Calculated properties

With HSE06 on r2SCAN+rVV10 geometries, we obtain for a freestanding (100)-oriented brookite (Pbca) TiO2 film 6 cation layers thick (indexed on a 9.2 × 5.4 × 5.1 Å cell, with 1 H2O taken up on each face per 28 Å² cell) (remark: not checked against measurements; these methods wrongly put other TiO2 phases below rutile) a 0 K formation energy E_f relative to bulk rutile (P42/mnm) and H2O(g) of 54.4 meV per cation and a ΔE_bulk of the parent crystal vs. rutile (P42/mnm) of -41.7 meV per cation.

With RPBE on rescaled r2SCAN geometries, we obtain for an excess nitrogen atom in a-TaN (in one cell, at the most stable site, with nearby atoms Ta 2.05, Ta 2.07, Ta 2.16, Ta 2.22, Ta 2.34 Å away, without zero-point energy) (remark: not checked against measurements; the glass itself settled at a site, which makes this unsure; a most stable site has a host atom moved to another place, and a lower one may have been missed; a learned potential made the glass) a lowest site solution energy per atom referenced to gaseous N2 of -1.15 eV.

With r²SCAN, we obtain for zinc monoxide (ZnO) in P63mc, hexagonal (wurtzite structure, in shear on (10-10) along [0001], other stresses relaxed) a normal strain ε_n across the shear plane at γ = 1.4% of 0.0 %, a normal strain ε_n across the shear plane at γ = 3.5% of -0.1 %, a normal strain ε_n across the shear plane at γ = 7% of -0.3 %, a normal strain ε_n across the shear plane at γ = 10.5% of -0.7 %, a normal strain ε_n across the shear plane at γ = 14% of -1.3 % and a normal strain ε_n across the shear plane at γ = 17.5% of -2.0 %.

With ωB97M-V//ωB97X-D3(BJ), we obtain for the gas-phase dissociation TiF4(NMe3)⁺ (in loosely held pieces) → TiF4 + NMe3⁺ (remark: not checked against measurements) a dissociation energy D_0 of 0.16 eV.

With rev-vdW-DF2//r2SCAN+rVV10, we obtain for the etch step *RuF4 + *F → RuF5(g) (the Ru is an adatom, and takes F from the terrace) on Ru(0001) whose terrace holds 8.9 F atoms per nm² (1.01 nm² cell) (remark: not checked against measurements; the open-shell product is less sure) an effective activation energy E_a,eff (largest uphill climb from any state to a later one, desorption included) of 3.22 eV.

Calculations on a slab model of the monoclinic HfO2 (011) surface (P21/c, free-standing, 8 cation layers) (with 1 H2O taken up on each face per 37 Å² cell) with one-shot HSE06 on r2SCAN+rVV10 orbitals and geometries (remark: not checked against measurements) yield an E_rel w.r.t. monoclinic P21/c bulk and H2O(g) at 0 K of 189.8 meV per cation.

With LC-ωPBE-D3(BJ)/SMD//B3LYP-D4, we obtain for H3O⁺-mediated hydrolysis of the Si–C bond of the SiC or SiCO model cluster SiF3-CH(SiH3)2 in water (3 further explicit waters, etchant at 1 mol/L, associative path) (remark: this method missed its lab check; the change with temperature is unreliable; probably too high, as the hydronium must stay beside the bond) a log₁₀(k_TST/s⁻¹) per bond (80 °C, [etchant] = 1 M) of -16.5 and a log₁₀(k_TST/s⁻¹) per bond (160 °C, [etchant] = 1 M) of -13.2.

Calculations on a Si atom (bonded to 3 O at 1.62 to 1.63 Å and 1 Si at 2.38 Å; 1.3 Å from the defect's centre; 6.0 Å into the amorphous SiO2 from the interface) at an O vacancy (charge 0; 5.1 Å into the amorphous SiO2 from the interface) in a stack of SiO2-covered Si(111) with HSE06 ΔSCF (remark: atoms' shifts narrowly missed their lab check; one small model of the interface; the frozen core made Si's shifts 12% too large in test molecules; includes this model's interface dipole) yield a BE(Si 2p) − mean BE(Si 2p inside defect-free Si) of 3.11 eV.